Q: What does LC-ωPBE-D3(BJ)/SMD//B3LYP-D4 give for the aqueous oxidation of the Ge-Si bond of Ge(SiH3)(OH)F-SiH3 (a cluster model of SiGe) by H2O2 (3 further explicit waters, etchant at 1 mol/L, multistep oxidation) (remark: this method missed its lab check; no saddle was found, so a constrained structure stands in for it)?
A: The Gibbs energy of the first transition state relative to the separated reactants (Si-O forms and 2 H transfers, 25 °C) is 80.9 kJ/mol.